Computed values

Ba2Mg4Zn3In in P-4m2; r²SCAN; maximum ρλ over the transport axes 44.2 ×10⁻¹⁶ Ω m²; transport spin polarisation -3 %
CuIrTe$_4$ in C2/m; r²SCAN+rVV10; maximum ρλ over the transport axes 38.4 ×10⁻¹⁶ Ω m²
HfGaSi in Cmcm; r²SCAN; maximum ρλ over the transport axes 18.9 ×10⁻¹⁶ Ω m²
Sc$_8$PtAg$_2$ in C2/m; r²SCAN; maximum ρλ over the transport axes 99.8 ×10⁻¹⁶ Ω m²
Cm2Tl3Pb3 in Pmmm; r²SCAN; maximum ρλ over the transport axes 18.3 ×10⁻¹⁶ Ω m²
Sr8SbP4 in C2/m; r²SCAN+rVV10; maximum ρλ over the transport axes 276 ×10⁻¹⁶ Ω m²; transport spin polarisation 8 %
Ta$_6$C$_5$ in C2/m; r²SCAN; maximum ρλ over the transport axes 21.9 ×10⁻¹⁶ Ω m²
LiHfPd6 in P4/mmm; r²SCAN; maximum ρλ over the transport axes 11.5 ×10⁻¹⁶ Ω m²